{"compound": "rock-salt SnSb", "space_group": "Fm-3m", "method": "LDA", "density of states within about 0.2 eV of the Fermi level [states/eV per atom]": 0.440, "mean Fermi velocity [10⁵ m/s]": 13.74}
{"compound": "PbMoSe4", "space_group": "P3m1", "method": "MS2", "density of states within about 0.2 eV of the Fermi level [states/eV per atom]": 0.678}
{"compound": "Pt2CuAl", "space_group": "P4/mmm", "system": "+1% biaxial strain in the (100) plane, other dimensions held", "method": "PBE", "density of states within about 0.2 eV of the Fermi level [states/eV per atom]": 0.206, "mean Fermi velocity [10⁵ m/s]": 5.728, "energy relative to the unstrained cell [meV/atom]": 3.529, "mean in-plane stress, positive in tension [GPa]": 4.111}
{"compound": "NiAs", "space_group": "F-43m", "method": "r2SCAN", "density of states within about 0.2 eV of the Fermi level [states/eV per atom]": 0.753, "mean Fermi velocity [10⁵ m/s]": 7.021}
{"compound": "ReMoSSe3", "space_group": "P3m1", "method": "r2SCAN", "density of states within about 0.2 eV of the Fermi level [states/eV per atom]": 0.389, "spin polarisation near the Fermi level [%]": 69.69}
{"compound": "Cu3Te2", "space_group": "P4mm", "system": "+4.5% biaxial strain in the (001) plane", "method": "r²SCAN+D4", "density of states within about 0.2 eV of the Fermi level [states/eV per atom]": 0.458}
{"compound": "VN", "space_group": "P6_3/mmc", "system": "on the lattice of MoN", "method": "revPBE", "density of states within about 0.2 eV of the Fermi level [states/eV per atom]": 0.466, "mean Fermi velocity [10⁵ m/s]": 2.628}
{"compound": "YGa3", "space_group": "Pm-3m", "method": "SCAN", "density of states within about 0.2 eV of the Fermi level [states/eV per atom]": 0.380, "mean Fermi velocity [10⁵ m/s]": 8.065}
{"compound": "Ta2WRu", "space_group": "P4/mmm", "method": "PBEsol", "density of states within about 0.2 eV of the Fermi level [states/eV per atom]": 0.438}
{"compound": "NbP", "space_group": "P-6m2", "method": "BLYP", "density of states within about 0.2 eV of the Fermi level [states/eV per atom]": 0.344}
{"compound": "WGeO4", "space_group": "I-4m2", "method": "revTPSS", "density of states within about 0.2 eV of the Fermi level [states/eV per atom]": 0.108}
{"compound": "L12 CuPt3", "space_group": "Pm-3m", "system": "+2.4% shear strain between [110] and [001]", "method": "PBEsol", "density of states within about 0.2 eV of the Fermi level [states/eV per atom]": 0.807, "energy relative to the unstrained cell [meV/atom]": 3.210, "shear stress [GPa]": 2.974}
{"compound": "PdNi7", "space_group": "Pmmm", "system": "+1.5% biaxial strain in the (001) plane, other dimensions held", "method": "PBE", "density of states within about 0.2 eV of the Fermi level [states/eV per atom]": 1.734, "spin polarisation near the Fermi level [%]": -80.36, "largest spin moment on one atom [μB]": 0.690, "energy relative to the unstrained cell [meV/atom]": 6.437, "mean in-plane stress, positive in tension [GPa]": 6.031}
{"compound": "AuIn4", "space_group": "Ccce", "method": "PBEsol", "density of states within about 0.2 eV of the Fermi level [states/eV per atom]": 0.379}
{"compound": "GeSc2Se2Te2", "space_group": "R-3m", "system": "at 1 GPa", "method": "LDA", "density of states within about 0.2 eV of the Fermi level [states/eV per atom]": 0.834}
{"compound": "CoPt2Ni", "space_group": "Pmmm", "method": "AM05", "density of states within about 0.2 eV of the Fermi level [states/eV per atom]": 1.185, "mean Fermi velocity [10⁵ m/s]": 3.127, "spin polarisation near the Fermi level [%]": -45.73, "largest spin moment on one atom [μB]": 1.847}
{"compound": "RuCuAl4", "space_group": "I422", "system": "-0.5% uniaxial strain along [110]", "method": "optB88-vdW", "density of states within about 0.2 eV of the Fermi level [states/eV per atom]": 0.517, "energy relative to the unstrained cell [meV/atom]": 0.272, "uniaxial stress, positive in tension [GPa]": -0.754}
{"compound": "Ba2RuTaO6", "space_group": "Fm-3m", "method": "WC", "density of states within about 0.2 eV of the Fermi level [states/eV per atom]": 0.365, "spin polarisation near the Fermi level [%]": -69.77, "largest spin moment on one atom [μB]": 0.626}
{"compound": "La3Zr3In2C2", "space_group": "P-4m2", "method": "LDA", "density of states within about 0.2 eV of the Fermi level [states/eV per atom]": 0.564}
{"compound": "HfNb4N5", "space_group": "I4/mmm", "system": "+1.5% uniaxial strain along [001]", "method": "PBE", "density of states within about 0.2 eV of the Fermi level [states/eV per atom]": 0.364, "energy relative to the unstrained cell [meV/atom]": 3.412, "uniaxial stress, positive in tension [GPa]": 6.868}
{"compound": "Ba3Al2Si2", "space_group": "Immm", "system": "+3% biaxial strain in the (010) plane, other dimensions held", "method": "PBE+D3", "density of states within about 0.2 eV of the Fermi level [states/eV per atom]": 0.392, "energy relative to the unstrained cell [meV/atom]": 14.35, "mean in-plane stress, positive in tension [GPa]": 2.391}
{"compound": "LiAg2Al", "space_group": "Fm-3m", "system": "on the lattice of LiAg2In", "method": "PBEsol+SOC", "density of states within about 0.2 eV of the Fermi level [states/eV per atom]": 0.293, "mean Fermi velocity [10⁵ m/s]": 11.58}
{"compound": "Fe2CoNi5", "space_group": "Pmmm", "system": "-0.8% biaxial strain in the (100) plane", "method": "PBE", "density of states within about 0.2 eV of the Fermi level [states/eV per atom]": 0.649, "spin polarisation near the Fermi level [%]": -54.64, "largest spin moment on one atom [μB]": 2.772}
{"compound": "Al4C2Sn", "space_group": "R3m", "method": "LDA", "density of states within about 0.2 eV of the Fermi level [states/eV per atom]": 0.219}
{"compound": "In3AlNSb3", "space_group": "Pmm2", "system": "-1% biaxial strain in the (001) plane", "method": "AM05", "density of states within about 0.2 eV of the Fermi level [states/eV per atom]": 0.244}
{"compound": "CdSnS3", "space_group": "R3m", "system": "+1.5% uniaxial strain along [1-100]", "method": "PBE+D3", "density of states within about 0.2 eV of the Fermi level [states/eV per atom]": 0.229}
{"compound": "La2AlAs3", "space_group": "P-6m2", "system": "at 0.5 GPa", "method": "PBEsol", "density of states within about 0.2 eV of the Fermi level [states/eV per atom]": 0.510}
{"compound": "RuNbO4", "space_group": "Cmmm", "system": "+2% biaxial strain in the (001) plane", "method": "r2SCAN", "density of states within about 0.2 eV of the Fermi level [states/eV per atom]": 0.373, "spin polarisation near the Fermi level [%]": -65.97, "largest spin moment on one atom [μB]": 1.030}
{"compound": "Fe4Ni", "space_group": "R-3m", "method": "r2SCAN", "density of states within about 0.2 eV of the Fermi level [states/eV per atom]": 0.814, "spin polarisation near the Fermi level [%]": -67.69, "largest spin moment on one atom [μB]": 2.968}
{"compound": "CoSbS2Te2", "space_group": "P-6m2", "method": "PBE", "density of states within about 0.2 eV of the Fermi level [states/eV per atom]": 0.564}
{"compound": "BiSn", "space_group": "Fm-3m", "method": "rSCAN", "remark": "doubtful", "density of states within about 0.2 eV of the Fermi level [states/eV per atom]": 0.518, "mean Fermi velocity [10⁵ m/s]": 13.60}
{"compound": "SnSTe", "space_group": "P63mc", "system": "on the lattice of WSTe", "method": "PBE+D3(BJ)", "density of states within about 0.2 eV of the Fermi level [states/eV per atom]": 0.549}